With PET-OMat-S (machine-learned potential), we obtain for TaMn6Al3As3 (P-6m2) a frequency of the lowest Γ-point optical mode (negative values denote imaginary frequencies) of 77.76 cm^-1.
With DFT (PBE), we obtain for AgNaTe (P4/nmm, no. 129) a frequency of the lowest Γ-point optical mode (negative values denote imaginary frequencies) of 30.84 cm^-1.
Calculations on SnHfS4 (P-3m1) (on the lattice of SnPtS4) with PBE+D3(BJ) yield a frequency of the lowest Γ-point optical mode (negative values denote imaginary frequencies) of 43.56 cm^-1.
With CHGNet 0.3.0 (machine-learned potential), we obtain for SnSi3 (R3m) (+1.5% uniaxial strain along [0001]) a frequency of the lowest Γ-point optical mode (negative values denote imaginary frequencies) of 56.98 cm^-1.